compound  symmetry  system  functional  remark  formation energy per atom [eV per atom]
hexagonal AgBaP  P6_3/mmc, #194  -  r2SCAN+SOC  -  -0.89
tetragonal CuAg3  P4/mmm, #123  -  PBEsol  -  0.05
orthorhombic CrAsTe  Pca2_1, #29  -  SCAN+rVV10  doubtful: it includes the strain energy of another functional's geometry  -0.31
Zr2CoPd3Ge3  Amm2  -  rSCAN  doubtful: it includes the strain energy of another functional's geometry  -0.59
monoclinic TiNb2Se6  C2/m, #12  freestanding sheet, 1 layer thick  MS-PBEl  doubtful: it includes the strain energy of another functional's geometry  -0.91
tetragonal Ga5AlAuLa  P4mm, #99  -  LDA  doubtful: it includes the strain energy of another functional's geometry  -0.42
rhombohedral PtY2Te  R3m, #160  -  PET-OMAD-S (machine-learned potential)  -  -1.26
monoclinic Cd2BaRb2Se2S2  Cm, #8  -  PBEsol  -  -1.15